DFT results

BiMn2ScO6 [R3, No. 146] by r2SCAN+U → theoretical smallest direct gap 1.01 eV, theoretical band gap with SOC 0.63 eV